Crystal & Space group & Method & Result \\
\hline
FeRu$_5$Ga$_4$ & P4/mmm & r2SCAN & number of electrons in occupied 3d states per Fe atom 6.4; E$_F$-referenced center of mass of the occupied Fe 3d partial DOS -3.58 eV; number of electrons in occupied 4d states per Ru atom 7.5; E$_F$-referenced center of mass of the occupied Ru 4d partial DOS -2.26 eV; number of electrons in occupied 4s states per Ga atom 1.0; E$_F$-referenced center of mass of the occupied Ga 4s partial DOS -7.52 eV \\
C$_8$H$_6$F$_8$N$_4$O$_8$ & P2$_1$/c & r²SCAN+rVV10 & number of electrons in occupied 2p states per N atom 2.7; centre of gravity of the occupied N 2p states with respect to the top of the valence band -5.85 eV; number of electrons in occupied 2p states per F atom 5.2; centre of gravity of the occupied F 2p states with respect to the top of the valence band -5.10 eV \\
Ba$_8$Au$_2$InN & Cmmm & r2SCAN & number of electrons in occupied 5p states per In atom 3.2; E$_F$-referenced center of mass of the occupied In 5p partial DOS -0.82 eV; number of electrons in occupied 2p states per N atom 4.8; E$_F$-referenced center of mass of the occupied N 2p partial DOS -1.99 eV \\
FeIn$_2$PuO$_8$ & Cmmm & r²SCAN+U & number of electrons in occupied 6d states per Pu atom 1.6; centre of gravity of the occupied Pu 6d states with respect to the top of the valence band -3.90 eV; number of electrons in occupied 5f states per Pu atom 4.7; centre of gravity of the occupied Pu 5f states with respect to the top of the valence band -2.29 eV; number of electrons in occupied 2p states per O atom 4.7; centre of gravity of the occupied O 2p states with respect to the top of the valence band -2.40 eV \\